Task: estimate the r2SCAN result for ordered GaP0.5As0.5 (Cm) (-1% isotropic strain within the (100) plane).
Answer: maximum first-shell P–neighbour separation r_max 2.367 angstrom and strain along the (100) plane normal 0.533 %

Task: estimate the PBE result for K2PtCl6-type Rb2MoCl6.
Answer: Fermi-level density of states 0.960 states/eV per atom and spin polarisation in the vicinity of the Fermi level 100 %